Simulation summary

According to PET-OMat-S (machine-learned potential), neutral Li_{i} in cubic Mg2Si (Si-rich case, periodic cell with 24 atoms) has a formation energy E_f of 0.13 eV.
According to HSEsol, Cl4Th (space group I4_1/amd) has a calculated largest gap near E_F of 5.309 eV and a calculated energy gap between occupied and unoccupied states of 5.309 eV.
At the DFT-PBEsol level, a (11-20)-oriented As3BGaIn surface (space group P3m1) (7.8 Å thick layer) shows an electron affinity of 4.27 eV.
At the DFT-PBEsol level, CoPd (space group Pmmn) shows a cell length a of 2.637 angstrom, a unit cell dimension b of 3.545 angstrom, a cell length c of 5.425 angstrom, a calculated density of 10.83 g/cm3, an average nearest-neighbor distance of 2.499 angstrom and a minimum interatomic distance of 2.488 angstrom.
At the GLLB-SC level, a 2D form of SeTeW (space group P-3m1) (number of layers: 2) shows a calculated E_g of 1.01 eV.
At the DFT-PBE level, In substituting for Mg in CaMgNi4 (space group F-43m) (1 in 4) (remark: doubtful: it includes the strain energy of another functional's geometry) shows a substitution energy E_sub of -0.26 eV.
At the DFT-PBEsol level, a (100)-oriented CoCuNi surface (space group C2/m) (12.2 Å thick layer) shows an E_vac − E_F of 5.31 eV.
At the optB86b-vdW level, AlCuI4 (space group C2/m) (remark: doubtful: it includes the strain energy of another functional's geometry) shows a formation energy per atom of -0.74 eV atom⁻¹.
At the PBE0 level, zinc-blende AlAs (space group F-43m) shows a calculated E_g of 2.84 eV. Experimentally, it has a band gap of 2.17 eV (298 K).
According to DFT-r2SCAN, AgGaTe2 (space group I-42d) has a cell length a of 6.399 angstrom and a cell length c of 12.02 angstrom. In the lab, it shows a = 6.29, c = 11.95 Å (chalcopyrite, 298 K).
According to DFT-PBE, N substituting for O (next to 2 Hf) in GeHf2O6 (space group C222) (16.7% N) has a total magnetic moment per cell of 1 Bohr magnetons.
According to DFT-PBE, Cd_{Tl} in AsI2Sr2Tl (space group P-6m2) (ε_biaxial = +0.75%, strain plane (0001) in the ordered-cell basis, doping level 1/4) has a cell length a of 4.601 angstrom, a cell length c of 13.07 angstrom, a mean distance between the dopant and its 6 nearest neighbours of 3.736 angstrom and a lattice volume change on a per-atom basis of 1.264 %.